First-principles data

r²SCAN run on ThGe(112) slab in I41md, tetragonal finished: surface formation energy = 0.77 J/m2
r²SCAN run on W2B(312) slab in I4/mcm, tetragonal finished: surface formation energy = 3.50 J/m2
r²SCAN+rVV10 run on RbCdCl3 in Pnma, (110) surface (remark: perhaps lowered by a distortion) finished: surface formation energy = 0.37 J/m2
r²SCAN run on Na2PtCuAl4Si2(001) slab in I4/mmm, tetragonal finished: surface formation energy = 0.25 J/m2
r²SCAN run on HfIrGe(112) slab in Pnma, orthorhombic finished: surface formation energy = 1.72 J/m2
r²SCAN run on Rb2CaSiO4 in Pca21, (001) surface (remark: perhaps lowered by a distortion) finished: surface formation energy = 0.89 J/m2
r²SCAN+rVV10 run on elpasolite Cs2NaScBr6(311) slab in Fm-3m, cubic finished: surface formation energy = 0.36 J/m2
r²SCAN run on Zn17Hf18N36(01-11) slab in P3m1, trigonal finished: surface formation energy = 1.23 J/m2
r²SCAN run on LiBe2BO4(110) slab in I-4, tetragonal finished: surface formation energy = 1.43 J/m2
r²SCAN run on La6Rh5 in Pnnm, (210) surface finished: surface formation energy = 1.00 J/m2
r²SCAN run on Y2(CN2)3(110) slab in C2/m, monoclinic finished: surface formation energy = 0.50 J/m2
r²SCAN+rVV10 run on SrNb2Se4(010) slab in Pbcm, orthorhombic finished: surface formation energy = 0.88 J/m2